Computed values

- thenardite (Na₂SO₄): DFT (PBE) electron effective mass 0.53 m_e
- ordered Mg₀.₂₅Zn₀.₇₅Se (P-43m): PW91 electron effective mass 0.11 m_e
- Li₉PN₂ (R-3m): DFT (PBEsol) electron effective mass 0.36 m_e
- ordered Sn₀.₅Ge₀.₂₅Si₀.₂₅O₂ (C2): r2SCAN meta-GGA electron effective mass 0.48 m_e
- Sb₂Se₃ (Pnma), nanosheet, 2 layers: PBE+D3 (remark: doubtful) electron effective mass 0.19 m_e
- Cu3AgCl4 (P-43m): GFN1-xTB (tight binding) electron effective mass 0.55 m_e
- BiSb₃Te₆ (Cm), nanosheet, 2 layers: PBE+D3 electron effective mass 0.09 m_e
- LiO₄I (I4₁/a): r²SCAN+D4 electron effective mass 0.51 m_e
- Cs₂SiCl₅F (I4mm): r2SCAN meta-GGA electron effective mass 0.68 m_e
- LiAuI₄ (P2₁/c), nanosheet, 2 layers: PBE+D3(BJ) (remark: doubtful) electron effective mass 1.55 m_e
- Sb₂Y₃Al₃N₈ (Pm): DFT (PBE) (remark: doubtful) electron effective mass 0.65 m_e
- InAlGaN₃ (Cm): DFT (PBE) electron effective mass 0.16 m_e
- spinel ZnIn2O4 (Fd-3m): r2SCAN meta-GGA electron effective mass 0.21 m_e
- ordered Mg₀.₇₅Zn₀.₂₅Sn₀.₅Si₀.₅N₂ (C2): vdW-DF2 electron effective mass 0.25 m_e
- YScInN3 (I4mm): AM05 (remark: doubtful) electron effective mass 0.29 m_e
- ZrMo₂O₈ (P-3m1), nanosheet, 1 layer: PBE+D3(BJ) electron effective mass 0.67 m_e
- Y₂ScAlO₆ (R-3): DFT (PBE) electron effective mass 0.87 m_e
- Tl2Ga2Te3Se (Fmm2): DFT (PBEsol) (remark: doubtful: the gap is so narrow that the bands may be inverted) electron effective mass 0.48 m_e
- ordered GeS₀.₅Se₀.₅ (Pmc2₁): DFT-LDA electron effective mass 0.24 m_e
- Sc3In2N5 (R-3m): r2SCAN meta-GGA electron effective mass 0.65 m_e
- InAl4P3As2 (Cm): PBE+D3(BJ) (remark: doubtful) electron effective mass 0.35 m_e
- CdCl₂ (R-3m), nanosheet, 3 layers: SCAN electron effective mass 0.39 m_e
- ordered Mg₀.₂₅Zn₀.₃₇₅Cd₀.₃₇₅O (Pm): mBJ electron effective mass 0.35 m_e
- Y₄Hf₃SnO₁₄ (R-3m): DFT (PBE) electron effective mass 0.61 m_e